Calculated properties

Ga3Al3P4As2 in No. 8 was studied in TM, where its calculated largest spacing between adjacent energy levels near the Fermi level equals 1.473 eV and its calculated HOMO-LUMO gap equals 1.473 eV. Within PBE0, a neutral missing oxygen atom in CaGd2O4 in No. 227 (28-atom cell) is found to have a calculated largest spacing between adjacent energy levels near the Fermi level of 3.271 eV, a calculated HOMO-LUMO gap of 1.980 eV, a total spin magnetic moment of the cell of 56 μ_B and a largest single-site spin moment (m_max) of 6.930 μ_B. Cl substituting for F (site 1 of 3) in SnF3 in C2/c (1 in 36) was studied in HSE06, where its calculated largest spacing between adjacent energy levels near the Fermi level equals 4.077 eV and its calculated HOMO-LUMO gap equals 4.077 eV. Within HSE06, a neutral missing scandium atom (site 2 of 3) in Sc3InGaN5 in No. 160 (40-atom cell) is found to have a calculated largest spacing between adjacent energy levels near the Fermi level of 1.974 eV and a calculated HOMO-LUMO gap of 0.000 eV. Cadmium incorporated on the indium sublattice in chalcopyrite AgInS2 (1 in 8) was studied in vdW-DF3-opt1, where its calculated largest spacing between adjacent energy levels near the Fermi level equals 0.309 eV and its calculated HOMO-LUMO gap equals 0.000 eV. When undoped AgInS2 (chalcopyrite, I-42d) is measured, the band gap is 1.87 eV (300 K). A neutral O vacancy (site 2 of 3) in CaMoSiO5 in C2/c (32-atom cell) was studied in HSE03 (remark: doubtful), where its calculated largest spacing between adjacent energy levels near the Fermi level equals 0.770 eV. Within HSE06, Cu2CdSiSe2Te2 in No. 5 is found to have a calculated largest spacing between adjacent energy levels near the Fermi level of 1.235 eV and a calculated HOMO-LUMO gap of 1.235 eV. Aluminum incorporated on the gallium sublattice (site 2 of 8) in Ga8P5As3 in No. 156 (1 in 24) was studied in HSE06, where its calculated largest spacing between adjacent energy levels near the Fermi level equals 1.743 eV and its calculated HOMO-LUMO gap equals 1.743 eV.